Q: What does HSE06 give for the KTaO₃(001) surface (C2/c) (10.5 Å thin film)?
A: The electron affinity is 1.84 eV.

Task: estimate the OFR2 result for Lu(Cr) in alpha-Cr (site fraction 1/32).
Answer: density of states within about 0.4 eV of the Fermi level 0.696 states/eV per atom